Computed values

## La2Ir2Cu (space group Immm), (100) surface, 4.3 Å film
HSE06 results
theoretical band gap E_g: 0.00 eV

## Mg6MnGa2 (space group P-62m), (10-10) surface, 20.8 Å film
GGA-PBEsol results
remark: not the ground state
theoretical band gap E_g: 0.00 eV

## orthorhombic GeO (space group Pmn21, orthorhombic), sheet, 4 layers
rVV10 results
theoretical band gap E_g: 1.63 eV

## orthorhombic LaO3 (space group Cmcm, orthorhombic), (001) face, 6.2 Å film
GGA-PBEsol results
theoretical band gap E_g: 0.00 eV